DFT (r2SCAN) predicts that TlHg6Na (No. 123) has an electrons per atom (filled shells, Hg 5d) of 10, a band centre from the Fermi level (filled shells, Hg 5d) of -7.24 eV, an electrons per atom (filled shells, Tl 6s) of 1.9, a band centre from the Fermi level (filled shells, Tl 6s) of -6.10 eV, an electrons per atom (filled shells, Tl 6p) of 2.2 and a band centre from the Fermi level (filled shells, Tl 6p) of -3.27 eV. r2SCAN+rVV10 gives C5H12Cl2N4OZn (P-1) an electrons per atom (filled shells, Zn 3d) of 10, a band centre from the valence band top (filled shells, Zn 3d) of -5.12 eV, an electrons per atom (filled shells, C 2p) of 2.6, a band centre from the valence band top (filled shells, C 2p) of -5.23 eV, an electrons per atom (filled shells, O 2p) of 4.1 and a band centre from the valence band top (filled shells, O 2p) of -5.42 eV. r2SCAN+rVV10 predicts that Ca3PBr3 (I4132) has an electrons per atom (filled shells, P 3p) of 5.0, a band centre from the valence band top (filled shells, P 3p) of -0.58 eV, an electrons per atom (filled shells, Br 4p) of 5.7 and a band centre from the valence band top (filled shells, Br 4p) of -3.46 eV. DFT (r2SCAN) predicts that Ti2PdAgF11 (No. 12) has an electrons per atom (filled shells, Ag 4d) of 9.9, a band centre from the valence band top (filled shells, Ag 4d) of -0.77 eV, an electrons per atom (filled shells, Pd 4d) of 8.2, a band centre from the valence band top (filled shells, Pd 4d) of -2.43 eV, an electrons per atom (filled shells, Ti 3d) of 1.7 and a band centre from the valence band top (filled shells, Ti 3d) of -5.69 eV. r2SCAN+rVV10 gives CdSnSbP (I212121) an electrons per atom (filled shells, Cd 4d) of 10, a band centre from the valence band top (filled shells, Cd 4d) of -8.75 eV, an electrons per atom (filled shells, Sn 5s) of 1.3, a band centre from the valence band top (filled shells, Sn 5s) of -8.22 eV, an electrons per atom (filled shells, Sn 5p) of 2.3 and an electrons per atom (filled shells, Sb 5s) of 1.7. DFT (r2SCAN) predicts that Mn4MoZr (No. 216) has an electrons per atom (filled shells, Zr 4d) of 3.2, a band centre from the Fermi level (filled shells, Zr 4d) of -1.97 eV, an electrons per atom (filled shells, Mo 4d) of 5.5, a band centre from the Fermi level (filled shells, Mo 4d) of -1.59 eV, an electrons per atom (filled shells, Mn 3d) of 5.6 and a band centre from the Fermi level (filled shells, Mn 3d) of -2.93 eV. DFT (r2SCAN) predicts that Zn2Au8Ge (No. 8) has an electrons per atom (filled shells, Au 5d) of 9.7, a band centre from the Fermi level (filled shells, Au 5d) of -4.67 eV, an electrons per atom (filled shells, Zn 3d) of 10, a band centre from the Fermi level (filled shells, Zn 3d) of -7.74 eV, an electrons per atom (filled shells, Ge 4s) of 1.8 and a band centre from the Fermi level (filled shells, Ge 4s) of -8.45 eV. DFT (r2SCAN) predicts that Au3Ag13 (No. 38) has an electrons per atom (filled shells, Ag 4d) of 9.9, a band centre from the Fermi level (filled shells, Ag 4d) of -4.73 eV, an electrons per atom (filled shells, Au 5d) of 9.8 and a band centre from the Fermi level (filled shells, Au 5d) of -4.32 eV. DFT (r2SCAN) predicts that ZrBaGe2O7 (No. 5) has an electrons per atom (filled shells, Ge 4p) of 1.0, a band centre from the valence band top (filled shells, Ge 4p) of -3.79 eV, an electrons per atom (filled shells, O 2p) of 5.1 and a band centre from the valence band top (filled shells, O 2p) of -2.02 eV. DFT (r2SCAN) gives CrHgPoO6 (No. 15) an electrons per atom (filled shells, Hg 5d) of 9.7, a band centre from the valence band top (filled shells, Hg 5d) of -5.68 eV, an electrons per atom (filled shells, Cr 3d) of 3.9, a band centre from the valence band top (filled shells, Cr 3d) of -4.58 eV, an electrons per atom (filled shells, Po 6p) of 1.6 and a band centre from the valence band top (filled shells, Po 6p) of -4.86 eV. r2SCAN+rVV10 predicts that Co5NiTe12 (No. 12) has an electrons per atom (filled shells, Ni 3d) of 8.8, a band centre from the Fermi level (filled shells, Ni 3d) of -2.56 eV, an electrons per atom (filled shells, Co 3d) of 8.0, a band centre from the Fermi level (filled shells, Co 3d) of -1.63 eV, an electrons per atom (filled shells, Te 5s) of 1.9 and a band centre from the Fermi level (filled shells, Te 5s) of -11.50 eV. DFT (r2SCAN) gives V3CrGaSe8 (No. 160) an electrons per atom (filled shells, Ga 4s) of 1.1, a band centre from the valence band top (filled shells, Ga 4s) of -7.75 eV, an electrons per atom (filled shells, Ga 4p) of 1.7, an electrons per atom (filled shells, Cr 3d) of 4.8, a band centre from the valence band top (filled shells, Cr 3d) of -2.21 eV and an electrons per atom (filled shells, V 3d) of 3.7. DFT (r2SCAN) predicts that RhCr (No. 65) has an electrons per atom (filled shells, Cr 3d) of 4.9, a band centre from the Fermi level (filled shells, Cr 3d) of -2.11 eV, an electrons per atom (filled shells, Rh 4d) of 8.3 and a band centre from the Fermi level (filled shells, Rh 4d) of -2.96 eV. DFT (r2SCAN) predicts that Ag7TeSe3 (Cm) has an electrons per atom (filled shells, Se 4p) of 4.9 and a band centre from the Fermi level (filled shells, Se 4p) of -2.92 eV. DFT (r2SCAN) gives AlPtFe2 (No. 216) an electrons per atom (filled shells, Fe 3d) of 6.8, a band centre from the Fermi level (filled shells, Fe 3d) of -2.50 eV, an electrons per atom (filled shells, Pt 5d) of 9.0, a band centre from the Fermi level (filled shells, Pt 5d) of -4.46 eV, an electrons per atom (filled shells, Al 3p) of 2.6 and a band centre from the Fermi level (filled shells, Al 3p) of -4.13 eV. r2SCAN+rVV10 predicts that RbGePo3 (No. 2) has an electrons per atom (filled shells, Rb 4p) of 6.0, a band centre from the valence band top (filled shells, Rb 4p) of -11.62 eV, an electrons per atom (filled shells, Ge 4s) of 1.5, a band centre from the valence band top (filled shells, Ge 4s) of -8.65 eV, an electrons per atom (filled shells, Ge 4p) of 2.5 and a band centre from the valence band top (filled shells, Ge 4p) of -3.89 eV. DFT (r2SCAN) predicts that CsCl-type MgTm has an electrons per atom (filled shells, Tm 5d) of 2.5 and a band centre from the Fermi level (filled shells, Tm 5d) of -1.18 eV. r2SCAN+rVV10 gives Na3N (No. 221) an electrons per atom (filled shells, N 2p) of 4.5 and a band centre from the Fermi level (filled shells, N 2p) of -0.48 eV. DFT (r2SCAN) predicts that ZnAg2La3 (No. 123) has an electrons per atom (filled shells, Zn 3d) of 9.9 and a band centre from the Fermi level (filled shells, Zn 3d) of -7.14 eV. DFT (r2SCAN) gives Bi2PdO4 (Pbca) an electrons per atom (filled shells, Bi 6s) of 1.7, a band centre from the valence band top (filled shells, Bi 6s) of -9.09 eV, an electrons per atom (filled shells, Bi 6p) of 1.5, a band centre from the valence band top (filled shells, Bi 6p) of -4.21 eV, an electrons per atom (filled shells, Pd 4d) of 8.6 and a band centre from the valence band top (filled shells, Pd 4d) of -2.25 eV. DFT (r2SCAN) predicts that Au5Y4Sr (No. 123) has an electrons per atom (filled shells, Y 4d) of 2.2, a band centre from the Fermi level (filled shells, Y 4d) of -2.61 eV, an electrons per atom (filled shells, Au 5d) of 9.6 and a band centre from the Fermi level (filled shells, Au 5d) of -4.96 eV. r2SCAN+rVV10 predicts that Y6SnSb2Te3 (C2/m) has an electrons per atom (filled shells, Sb 5s) of 1.5, a band centre from the Fermi level (filled shells, Sb 5s) of -9.93 eV, an electrons per atom (filled shells, Sb 5p) of 3.9, a band centre from the Fermi level (filled shells, Sb 5p) of -3.00 eV, an electrons per atom (filled shells, Te 5s) of 1.6 and a band centre from the Fermi level (filled shells, Te 5s) of -12.61 eV. r2SCAN+rVV10 predicts that BaSnS2 (Pnma) has an electrons per atom (filled shells, Ba 5p) of 6.0, a band centre from the valence band top (filled shells, Ba 5p) of -12.63 eV, an electrons per atom (filled shells, Sn 5s) of 1.8, a band centre from the valence band top (filled shells, Sn 5s) of -5.52 eV, an electrons per atom (filled shells, Sn 5p) of 1.9 and an electrons per atom (filled shells, S 3p) of 5.0. DFT (r2SCAN) predicts that Sn4Ca5 (No. 12) has an electrons per atom (filled shells, Sn 5s) of 1.6, a band centre from the Fermi level (filled shells, Sn 5s) of -7.44 eV, an electrons per atom (filled shells, Sn 5p) of 3.8 and a band centre from the Fermi level (filled shells, Sn 5p) of -2.13 eV. DFT (r2SCAN) gives CuPt2Ti (No. 59) an electrons per atom (filled shells, Ti 3d) of 2.8, a band centre from the Fermi level (filled shells, Ti 3d) of -2.66 eV, an electrons per atom (filled shells, Pt 5d) of 9.0, a band centre from the Fermi level (filled shells, Pt 5d) of -3.79 eV, an electrons per atom (filled shells, Cu 3d) of 9.7 and a band centre from the Fermi level (filled shells, Cu 3d) of -2.89 eV. DFT (r2SCAN) gives Al5Rh4Zr (No. 123) an electrons per atom (filled shells, Zr 4d) of 3.3, a band centre from the Fermi level (filled shells, Zr 4d) of -1.70 eV, an electrons per atom (filled shells, Rh 4d) of 8.5, a band centre from the Fermi level (filled shells, Rh 4d) of -3.42 eV, an electrons per atom (filled shells, Al 3p) of 2.1 and a band centre from the Fermi level (filled shells, Al 3p) of -4.27 eV. DFT (r2SCAN) gives Rh2CaGeSi (No. 129) an electrons per atom (filled shells, Rh 4d) of 8.5, a band centre from the Fermi level (filled shells, Rh 4d) of -3.14 eV, an electrons per atom (filled shells, Ge 4s) of 1.4, a band centre from the Fermi level (filled shells, Ge 4s) of -9.23 eV, an electrons per atom (filled shells, Ge 4p) of 2.9 and a band centre from the Fermi level (filled shells, Ge 4p) of -3.69 eV. DFT (r2SCAN) predicts that AlNaAs2O7 (No. 14) has an electrons per atom (filled shells, O 2p) of 5.0 and a band centre from the valence band top (filled shells, O 2p) of -2.61 eV. DFT (r2SCAN) gives CdCoGd4 (No. 216) an electrons per atom (filled shells, Cd 4d) of 9.9 and a band centre from the Fermi level (filled shells, Cd 4d) of -8.83 eV. r2SCAN+rVV10 predicts that TaNi2TeSe2 (P21/m) has an electrons per atom (filled shells, Te 5p) of 4.3, a band centre from the Fermi level (filled shells, Te 5p) of -3.54 eV, an electrons per atom (filled shells, Se 4p) of 4.4 and a band centre from the Fermi level (filled shells, Se 4p) of -3.94 eV. DFT (r2SCAN) gives RhCa2BaO5 (No. 71) an electrons per atom (filled shells, Ba 5p) of 5.9, a band centre from the valence band top (filled shells, Ba 5p) of -11.64 eV, an electrons per atom (filled shells, Rh 4d) of 7.0, a band centre from the valence band top (filled shells, Rh 4d) of -3.50 eV, an electrons per atom (filled shells, O 2p) of 5.2 and a band centre from the valence band top (filled shells, O 2p) of -2.70 eV. DFT (r2SCAN) gives double perovskite InCa2SbO6 an electrons per atom (filled shells, Sb 5p) of 1.1, a band centre from the valence band top (filled shells, Sb 5p) of -3.95 eV, an electrons per atom (filled shells, O 2p) of 5.1 and a band centre from the valence band top (filled shells, O 2p) of -1.55 eV.